First-principles data

An H atom (neighbours Ga at 1.57 Å (which has 3 O); nearest O at 2.75 and 2.81 Å) at an O vacancy holding one H (charge 0; as H on metal; the missing O was bonded to 2 Ga and 2 Zn; nearest metals Ga at 1.7 Å, Zn at 2.5 Å, Ga at 2.9 Å, In at 3.3 Å and Zn at 3.5 Å) in underdense amorphous InGaZnO₄ of density 5.24 g/cm³ was studied in HSE06 on r2SCAN geometries (remark: not checked against measurements; a learned potential made the glass; this form is never the stable one in HSE06), where its ¹H isotropic hyperfine coupling constant equals 12.8 MHz, its ¹H A-tensor principal value (smallest by absolute value) equals 10.0 MHz, its intermediate-magnitude principal value of the ¹H hyperfine tensor equals 10.2 MHz and its ¹H HFCC (largest-magnitude principal component) equals 18.3 MHz.